First-principles data

At the rev-vdW-DF2 level, atomic H adsorbed on Ir(211) precovered with 3.7 N per nm² (1.09 nm² cell) shows a shortest bond from adsorbate H to surface Ir of 1.72 Å.